Simulation summary

At the PBE0-1/3 level, alpha-TcCl3 (remark: doubtful: the cells may be in different spin or electronic states, so their differences needn't come from the stated change) shows a calculated maximum bandgap in the neighbourhood of the Fermi energy of 2.394 eV and a calculated E_LUMO − E_HOMO of 2.394 eV. At the DFT (r2SCAN) level, a La1 Mg2 Pd2(100) slab [I4/mmm, no. 139] (film thickness 8.2 Å) shows a mean distance to the closest neighbouring atom of 2.735 Å, an extent of the slab's atomic coordinates along the surface normal of 6.480 Å and a minimum nearest-neighbour distance of 2.611 Å. At the r2SCAN+rVV10 level, a 2D slab of Co1 I3 [C2/m, no. 12] (1 ML) shows a mean distance to the closest neighbouring atom of 2.591 Å, a thickness between the outermost atoms of 2.939 Å and a cell parameter a of 6.643 Å. According to LDA+SOC, La1 Po4 Y3 [Pm-3m, no. 221] has a N(E) within ~0.4 eV of E_F of 0.748 states/eV per atom. According to DFT (PBEsol), Mg-site Cu (Cu_Mg) in antiperovskite MgCo3C (7.14% Cu substitution) has a cell parameter a of 3.724 Å, an average distance from the impurity site to the 12 nearest atoms of 2.589 Å and a change in cell volume per atom of -0.299 %. According to PBEsol+DMFT, Ir1 Nb1 Sr1 [P4/nmm, no. 129] has a maximum long-time d-shell magnetic moment in the paramagnetic phase of 0.134 μ_B, a maximum short-time (τ = 0) d-shell moment of 1.753 μ_B and an effective mass enhancement of 1.063. According to DFT (r2SCAN), a Co1 Pd1 Si1(100) slab [P4/nmm, no. 129] (film thickness 10.5 Å) has a N(E) within ~0.2 eV of E_F of 0.488 states/eV per atom, a spin polarization around the Fermi energy of 6.21 % and a largest local spin magnetic moment μ_spin of 1.455 μ_B. According to hybrid DFT (HSE06), Nb-site Ti (Ti_Nb) in Ba3 Fe1 Nb2 O9 [P-3m1, no. 164] (1/6 substitution) (remark: doubtful: it includes the strain energy of another functional's geometry) has a substitution energy of -0.4 eV. According to WC, a slab model of the (11-20) surface of Ba1 Ga2 La1 Pd2 (thickness of about 9 Å, with substitution of the outermost Ga by Pb) has an electron work function of 3.1 eV. At the DFT (r2SCAN) level, Bi2 Cl1 In1 S4 [C2/m, no. 12] shows a cell volume per atom of 24 Å³/atom. According to DFT (PBEsol), the (101) surface of AgSn4 [P4/nbm] (6.6 Å film) has an E_surf of 0.5 J/m2. According to DFT (r2SCAN), a Co1 Ti1(010) slab [Pnma, no. 62] (film thickness 8.1 Å) has an electron work function of 4.4 eV.